* Sn5S6Se4, As substituting for S (site 2 of 3) in a sheet, 1 in 12: DFT-r2SCAN (remark: doubtful) net spin magnetisation per cell 0.333 Bohr magnetons, highest spin magnetic moment among all atomic sites 0.089 Bohr magnetons